Computed values

| Compound | System | Method | Remark | Energy of the heaped or upright form less the flat-lying form [eV] |
|---|---|---|---|---|
| 4-atom silver cluster supported on the bare (10-10) surface of wurtzite ZnO | unreacted with the surface | rev-vdW-DF2 | the same calculation in r2SCAN+rVV10 missed its lab check | 0.42 |